Calculated properties

PBE+D3(BJ) predicts that 1T-SnSSe has a computed smallest direct gap of 1.230 eV.
r2SCAN+D4 gives a two-dimensional (2D) nanosheet of Sb2Se2Te (No. 166) (1 layer) a computed smallest direct gap of 1.197 eV.
RPBE+D3 gives Te substituting for Sb (site 3 of 5) in Ga3Al3AsSb5 (P1) (1 in 10) (remark: doubtful: it includes the strain energy of another functional's geometry) a substitution energy of -0.04 eV.
PBE gives NaScSTe(11-20) surface (No. 160) (6.0 Å film) a surface energy of 0.58 J/m2.
r2SCAN gives the (11-20) surface of FeCo2 (P-6m2) (7.3 Å film) a work function of 4.26 eV.
PET-OMat-S (machine-learned potential) predicts that a neutral Nb vacancy in TiNbB4 (P-3m1) (54-atom cell, from the pure elements) has a formation energy of 2.87 eV.
PBE predicts that the (11-20) surface of Al2PAs (R3m) (3.9 Å film) has an electron affinity of 3.86 eV.
PBE gives ordered RhGe0.5Si0.5(100) surface (No. 31) (4.8 Å film) a surface energy of 1.56 J/m2.
PBEsol gives cesium strontium chloride (No. 63) a formation energy of -2.36 eV/atom.
SCAN predicts that Al2Ru(110) surface (No. 225) (10.2 Å film) (remark: doubtful: it includes the strain energy of another functional's geometry) has a surface energy of 1.68 J/m2.
PBE+D3(BJ) gives a two-dimensional (2D) nanosheet of SnPtSe4 (No. 12) (1 layer) a formation energy of -0.26 eV/atom.
In the lab, BaO (Fm-3m) shows a bulk modulus of 66.2 GPa (halite, isothermal). MACE-MPA-0 (machine-learned potential) predicts that rock-salt barium oxide has a bulk modulus of 64 GPa.
PBEsol predicts that B27 titanium monosilicide(001) surface (12.4 Å film) has a mean distance to the nearest neighbour of 2.451 Å, a distance between the film's outermost nuclei of 11.59 Å and a shortest distance between two atoms of 2.370 Å.
PBEsol predicts that substitutional Ge on the In site in a sheet of indium monosulfide (25% Ge) (remark: doubtful) has a work function of 4.36 eV.
r2SCAN predicts that a neutral Co vacancy in MgCoO2 (Pmn21) (32-atom cell, from the pure elements) (remark: not the ground state; doubtful: it includes the strain energy of another functional's geometry) has a formation energy of 1.85 eV.
PET-OMat-S (machine-learned potential) gives the neutral C vacancy in Hf2TiCN2 (No. 156) (24-atom cell, from the pure elements) a formation energy of 1.68 eV.
SCAN predicts that LaCu4Ni (No. 65) (remark: doubtful: it includes the strain energy of another functional's geometry) has an energy of mixing from LaNi5 and LaCu5 in the P6/mmm structure of -14.65 meV/atom.
MEAM (force field) predicts that the (110) surface of Fe3Al (Fm-3m) (8.0 Å film) has a surface energy of 2.09 J/m2.
r2SCAN predicts that a neutral Al vacancy (next to 12 Al) in TiAl3 (C2/m) (24-atom cell) has a density of states within about 0.4 eV of the Fermi level of 0.586 states/eV per atom.
PBE+D3(BJ) predicts that a neutral Bi-on-Se antisite (site 3 of 3) in nevskite (BiSe) (P-3m1) (36-atom cell, Bi-rich) has a formation energy of 0.19 eV.
HSEsol gives Zn6AsP2Br3 (No. 3) (remark: doubtful: it includes the strain energy of another functional's geometry) an energy of mixing from Zn2AsBr and Zn2PBr in the P2 structure of -5.589 meV/atom.
PBEsol predicts that PdNiGe2 (No. 26) has a formation energy of -0.44 eV/atom.
GW (G0W0@PBE) gives GaBN2 (No. 160) a computed band gap of 4.07 eV.
rev-vdW-DF2 predicts that a two-dimensional (2D) nanosheet of ordered GeS0.5Se0.5 (No. 11) (3 layers) has a mean distance to the nearest neighbour of 2.485 Å, a height between the outermost atoms of 13.39 Å and a mean spacing of the layers of 5.379 Å.